First-principles data

r²SCAN predicts that an O atom (bonded to 2 Ga and 1 Zn; 2.49 Å from the defect) at an O vacancy holding one H (charge -1; as H on metal; the missing O was bonded to 2 Ga and 1 Zn; nearest metals Zn at 1.2 Å, Ga at 1.8 Å, Ga at 2.2 Å, Zn at 3.1 Å and Zn at 3.6 Å) in amorphous In-Ga-Zn oxide (In:Ga:Zn = 1:3:2) (remark: not checked against measurements; a learned potential made the glass; metals trap two of the electrons, and in HSE06 such forms are almost never as stable as charge +1; includes a lasting rearrangement of the glass; without the cell's charged background, about 0.2 eV higher per unit of positive charge; with the core hole its sign may differ) has an initial-state O 1s binding-energy shift (relative to its element's mean in the defect-free film) of 0.26 eV and an initial-state O 1s binding-energy shift (relative to the same atom without the defect) of 0.05 eV. r²SCAN gives an O atom (bonded to 3 In and 1 Zn; to 3 In without the defect; 2.58 Å from the defect) at an O vacancy (charge +2; the missing O was bonded to 1 In, 1 Ga and 2 Zn; nearest metals Zn at 1.9 Å, Ga at 2.1 Å, Zn at 2.5 Å, In at 3.0 Å and Ga at 3.1 Å) in InGaZnO4 with an amorphous structure (remark: not checked against measurements; a learned potential made the glass; without the cell's charged background, about 0.2 eV higher per unit of positive charge; with the core hole its sign may differ) an initial-state O 1s binding-energy shift (relative to its element's mean in the defect-free film) of 0.41 eV and an initial-state O 1s binding-energy shift (relative to the same atom without the defect) of 0.70 eV. r²SCAN predicts that an O atom (bonded to 3 In and 1 Zn; 3.04 Å from the defect) at an O vacancy holding one H (charge +1; as H on metal; the missing O was bonded to 2 Ga and 1 Zn; nearest metals Ga at 1.8 Å, Zn at 2.1 Å, Ga at 2.3 Å, Zn at 2.9 Å and In at 3.2 Å) in amorphous In-Ga-Zn-O (In:Ga:Zn = 2:1:2) (remark: not checked against measurements; a learned potential made the glass; without the cell's charged background, about 0.2 eV higher per unit of positive charge; with the core hole its sign may differ) has an initial-state O 1s binding-energy shift (relative to its element's mean in the defect-free film) of 0.18 eV and an initial-state O 1s binding-energy shift (relative to the same atom without the defect) of 0.03 eV. r²SCAN predicts that an O atom (bonded to 2 In and 1 Ga; 3.20 Å from the defect) at an O vacancy holding one H (charge +1; as H on metal; the missing O was bonded to 2 In and 1 Ga; nearest metals In at 1.8 Å, In at 2.0 Å, Ga at 2.8 Å, In at 3.6 Å and Ga at 3.7 Å) in a-In-Ga-O (cation ratio In:Ga = 1:1) (remark: not checked against measurements; a learned potential made the glass; includes a lasting rearrangement of the glass; without the cell's charged background, about 0.2 eV higher per unit of positive charge; with the core hole its sign may differ) has an initial-state O 1s binding-energy shift (relative to its element's mean in the defect-free film) of -0.03 eV and an initial-state O 1s binding-energy shift (relative to the same atom without the defect) of 0.14 eV.